Calculated properties

| crystal | symmetry | case | functional | result |
|---|---|---|---|---|
| GaAs (gallium arsenide) | F-43m | recoil event initiated on the arsenic sublattice, PKA coordinated by 4 Ga, 144-atom supercell, 0 K, recoil direction [-0.2 -1 -0.57], 29° from the direction to a bonded neighbor, impact parameter 1.2 Å with the Ga atom 2.1 Å ahead, single trajectory, PKA energy 22.6 eV | r2SCAN molecular dynamics | kinetic energy of the struck atom (at 679.65 fs) 0.07 eV; kinetic energy of the struck atom (at 1012.28 fs) 0.39 eV |
| Si3N4 | - | recoil event initiated on the nitrogen sublattice, β-phase Si3N4, 20.6 eV primary knock-on atom from a site off the C_3 axes, 3-fold coordinated by Si, 182-atom simulation cell at 0 K, launched in the [0.1 -0.05 -0.05 1] direction, 38° from head-on with a bonded neighbour, aimed to miss the Si atom 1.4 Å ahead by 1.1 Å, one run | r2SCAN molecular dynamics | kinetic energy of the struck atom (at 2.72 fs) 17.20 eV; kinetic energy of the struck atom (at 3.45 fs) 15.33 eV; kinetic energy of the struck atom (at 5.06 fs) 11.69 eV; kinetic energy of the struck atom (at 7.81 fs) 10.18 eV; kinetic energy of the struck atom (at 11.77 fs) 7.40 eV; kinetic energy of the struck atom (at 18.28 fs) 3.00 eV |
| Al2O3 (aluminum oxide) | - | recoil event initiated on the aluminum sublattice, corundum lattice, 190-atom box at 0 K, 42.8 eV transferred to an atom with 6 bonds to O, knock-on direction roughly 3° from [11-20], 29° from heading straight at a bonded atom, Al atom 4.8 Å ahead lying 0.2 Å off the initial line of flight, single simulation | r2SCAN molecular dynamics | kinetic energy of the struck atom (at 37.33 fs) 1.06 eV; kinetic energy of the struck atom (at 54.61 fs) 0.52 eV; kinetic energy of the struck atom (at 80.36 fs) 0.48 eV; kinetic energy of the struck atom (at 122.11 fs) 0.14 eV; kinetic energy of the struck atom (at 181.28 fs) 0.10 eV; kinetic energy of the struck atom (at 270.17 fs) 0.07 eV |
| SiGe | F-43m | recoil event initiated on the germanium sublattice, 24.8 eV transferred to an atom coordinated to 4 Si, single event, 144 atoms per cell, 0 K, initial momentum along [0.75 0.4 1], 54° off the direction to a bonded atom, Ge lying 3.7 Å downrange at a lateral offset of 1.3 Å | r2SCAN molecular dynamics | kinetic energy of the struck atom (at 59.01 fs) 8.34 eV; kinetic energy of the struck atom (at 88.58 fs) 6.65 eV; kinetic energy of the struck atom (at 132.72 fs) 0.33 eV; kinetic energy of the struck atom (at 199.98 fs) 0.14 eV; kinetic energy of the struck atom (at 295.57 fs) 0.40 eV; kinetic energy of the struck atom (at 444.6 fs) 0.62 eV |
| AlN (aluminum nitride) | P63mc | recoil event initiated on the nitrogen sublattice, B4 (wurtzite) structure, knock-on atom with 4 bonds to Al, 192-atom box at 0 K, knock-on direction [-1 0.57 0.43 0.55], 33° from aiming at a first neighbour, Al atom at forward distance 1.6 Å and lateral offset 1.0 Å, one simulation with 20.6 eV initial kinetic energy | r2SCAN molecular dynamics | kinetic energy of the struck atom (at 2.71 fs) 17.97 eV; kinetic energy of the struck atom (at 3.42 fs) 16.34 eV; kinetic energy of the struck atom (at 5.84 fs) 10.29 eV; kinetic energy of the struck atom (at 7.79 fs) 8.55 eV; kinetic energy of the struck atom (at 12.09 fs) 6.16 eV; kinetic energy of the struck atom (at 17.88 fs) 2.64 eV |
| SiO2 | - | recoiling O atom, α-quartz structure, bonded to 2 Si, 180-atom cell at 0 K, kicked along [-0.78 1 -0.22 -0.16], 89° from pointing at a bonded neighbour, on a line that passes 0.8 Å from the O atom 3.5 Å ahead, one trajectory after a recoil of 13.1 eV | r2SCAN molecular dynamics | kinetic energy of the struck atom (at 2.68 fs) 12.56 eV; kinetic energy of the struck atom (at 4.48 fs) 11.62 eV; kinetic energy of the struck atom (at 6.29 fs) 10.32 eV; kinetic energy of the struck atom (at 8.17 fs) 8.80 eV; kinetic energy of the struck atom (at 12.3 fs) 5.59 eV; kinetic energy of the struck atom (at 18.78 fs) 2.25 eV |
| SiC | F-43m | recoil event initiated on the carbon sublattice, E_PKA = 46.9 eV, single run, coordination 4 Si, 184-atom box, 0 K, recoil angle ≈3° to [-1-1-1] and 3° to a PKA-to-neighbor bond vector, impact parameter b = 0.1 Å for Si 1.9 Å ahead | r2SCAN molecular dynamics | kinetic energy of the struck atom (at 269.8 fs) 0.26 eV |
| Si | Fd-3m | recoil event initiated on the silicon sublattice, E_PKA = 22.6 eV, single run, coordination 4 Si, 144-atom box, 0 K, recoil angle ≈3° to [-3-1-1] and 57° to a PKA-to-neighbor bond vector, impact parameter b = 0.2 Å for Si 4.5 Å ahead | r2SCAN molecular dynamics | kinetic energy of the struck atom (at 36.27 fs) 0.10 eV; kinetic energy of the struck atom (at 54.68 fs) 0.02 eV; kinetic energy of the struck atom (at 81.8 fs) 0.05 eV |